First-principles data

At the r²SCAN level, a barium dopant on a strontium site in orthorhombic Sr2AgCu3Sb4 (space group C222, #21) (1 in 6) shows a D(E) averaged from about 0.4 eV below to about 0.4 eV above EF of 0.299 states/eV per atom.
According to r²SCAN, orthorhombic Ag13In3 (space group Amm2, #38) (remark: doubtful) has a D(E) averaged from about 0.4 eV below to about 0.4 eV above EF of 0.251 states/eV per atom.
At the TM level, Hf2Sn (space group Cmcm) shows a D(E) averaged from about 0.4 eV below to about 0.4 eV above EF of 0.631 states/eV per atom.
According to HISS, a lead dopant on a titanium site (11-fold site) in hexagonal Ti2Sn (space group P63/mmc, #194) (1 in 24) has a D(E) averaged from about 0.4 eV below to about 0.4 eV above EF of 0.435 states/eV per atom.
At the GGA-PBEsol level, a neutral oxygen vacancy defect (3-fold site) in a sheet of AgSeO3 (20-atom cell) shows a D(E) averaged from about 0.4 eV below to about 0.4 eV above EF of 0.358 states/eV per atom.
According to r2SCAN+D4, a neutral copper-on-silicon antisite in tetragonal SrCuGaSi2 (space group I-4m2, #119) (25-atom cell) has a D(E) averaged from about 0.4 eV below to about 0.4 eV above EF of 0.225 states/eV per atom.
At the r²SCAN level, orthorhombic MgLa2IrRh2Ga4 (space group I212121, #24) shows a D(E) averaged from about 0.4 eV below to about 0.4 eV above EF of 0.676 states/eV per atom and an enthalpy of mixing ΔH_mix from the P-4m2 end members MgLa2Ir3Ga4 and MgLa2Rh3Ga4 of 0.201 meV per atom.
According to optB86b-vdW, a zirconium dopant on a titanium site (site 2 of 3) in trigonal Ti3WAl2C2 (space group P3m1, #156) (1 in 12) has a D(E) averaged from about 0.4 eV below to about 0.4 eV above EF of 0.397 states/eV per atom.
At the LDA level, trigonal NaTlSbCl6 (space group P312, #149) shows a D(E) averaged from about 0.4 eV below to about 0.4 eV above EF of 0.288 states/eV per atom.
At the r²SCAN level, Ta2W3MoN6 (space group P3m1) shows a D(E) averaged from about 0.4 eV below to about 0.4 eV above EF of 0.590 states/eV per atom.
According to HISS, Sc5Si6 (space group P2/m) has a D(E) averaged from about 0.4 eV below to about 0.4 eV above EF of 0.312 states/eV per atom.
According to HSE, a tungsten dopant on an antimony site in rhombohedral Y8Sb3Te4S (space group R-3m, #166) (1 in 6) has a D(E) averaged from about 0.4 eV below to about 0.4 eV above EF of 0.361 states/eV per atom.
At the HSE level, a neutral Ca vacancy in Ca2BiO4 (space group Fd-3m) (56-atom cell) shows a D(E) averaged from about 0.4 eV below to about 0.4 eV above EF of 0.234 states/eV per atom.
According to GGA-PBEsol, a platinum dopant on an iron site in full-Heusler Co2FeAl (1 in 8) has a D(E) averaged from about 0.4 eV below to about 0.4 eV above EF of 0.506 states/eV per atom, a spin polarization around the Fermi energy of -15.99 %, a cell spin magnetic moment of 37.87 μ_B and a maximum spin magnetic moment on a single atom of 2.749 μ_B.
According to GGA-PBEsol, a titanium dopant on a hafnium site in hexagonal CaHfCu4Al2 (space group P-6m2, #187) (1 in 4) has a D(E) averaged from about 0.4 eV below to about 0.4 eV above EF of 0.456 states/eV per atom.
At the optPBE-vdW level, a platinum dopant on a palladium site (site 1 of 5) in orthorhombic Pd7Ag5 (space group Pmm2, #25) (1 in 21) shows a D(E) averaged from about 0.4 eV below to about 0.4 eV above EF of 0.835 states/eV per atom.
According to LDA, a neutral O interstitial in MgLaSn (space group I4/mmm) (30-atom cell) (remark: doubtful: the average over energy may be far from the value at the Fermi level itself, and can even change the other way) has a D(E) averaged from about 0.4 eV below to about 0.4 eV above EF of 0.474 states/eV per atom.
According to AM05, a lead dopant on a tin site (next to 4 Sn and 2 Te) in tetragonal Sn3Te (space group P4/mmm, #123) (1 in 24) has a D(E) averaged from about 0.4 eV below to about 0.4 eV above EF of 0.457 states/eV per atom.
According to HSEsol, a gold dopant on a cobalt site (site 2 of 2) in alpha-dicobalt silicide (1 in 16) has a D(E) averaged from about 0.4 eV below to about 0.4 eV above EF of 0.260 states/eV per atom, a spin polarization around the Fermi energy of -5.26 %, a cell spin magnetic moment of 14.5 μ_B and a maximum spin magnetic moment on a single atom of 1.583 μ_B.
At the HSE level, a nickel dopant on a platinum site in orthorhombic La2PtAuZn4 (space group Amm2, #38) (1 in 4) shows a D(E) averaged from about 0.4 eV below to about 0.4 eV above EF of 0.418 states/eV per atom.
According to r2SCAN+D3(BJ)-ATM+SOC, trigonal Mg3Y3PtSi2 (space group P31m, #157) has a D(E) averaged from about 0.4 eV below to about 0.4 eV above EF of 0.334 states/eV per atom.
According to r²SCAN, tetragonal MnCo2Ge (space group I4/mmm, #139) has a D(E) averaged from about 0.4 eV below to about 0.4 eV above EF of 0.373 states/eV per atom, a spin polarization around the Fermi energy of 59.03 %, a Hill-averaged shear modulus GH of 107.6 GPa, an E_Hill of 276.0 GPa, a single-crystal elastic constant C11 of 378.9 GPa and a single-crystal elastic constant C12 of 90.17 GPa.
According to r²SCAN, orthorhombic Sr2Ir3AgGa4 (space group C222, #21) has a D(E) averaged from about 0.4 eV below to about 0.4 eV above EF of 0.443 states/eV per atom.
According to GGA-PBEsol, a neutral Ga-on-Pt antisite in ScPtGa (space group P-6m2) (36-atom cell) has a D(E) averaged from about 0.4 eV below to about 0.4 eV above EF of 0.560 states/eV per atom.